DFT results

According to PBE+D3(BJ), AlB3P4 [P-6m2] has a calculated smallest direct gap of 0.788 eV.
At the LDA (VWN)+SOC level, YGa2N3 [No. 164] shows a hole mass (harmonic mean over directions) of 0.700 m_e.
In experiments on unstrained HfO2 (phase not stated), the band gap is 5.8 eV (approximate value). According to PBE, HfO2 [P42/nmc] (-2% uniaxial strain along [001]) has a calculated band gap of 4.49 eV.
At the GFN1-xTB (tight binding) level, Mo2SSe3 [No. 164] (P-3m1-ordered, unlike-pair fraction 20%) (remark: doubtful: it relaxed to a cell whose proportions differ from the given one's by over 8%) shows a volume of 19.6 Å³/atom.
According to PBE+D3(BJ), InBi [F-43m] (remark: doubtful) has a density of states within about 0.2 eV of the Fermi level of 0.086 states/eV per atom.
At the HSE06 level, Cd4SSeTe2 [No. 6] ((001) in-plane biaxial strain of -1.2%) shows a calculated band gap of 0.72 eV.
At the PBE level, LaLuAl2O6 [No. 51] ((010) in-plane biaxial strain of -2.4%) shows a calculated band gap of 4.07 eV.
According to WC, GaAl2 [No. 139] (at 7.5 gigapascals) has a density of states within about 0.2 eV of the Fermi level of 0.364 states/eV per atom.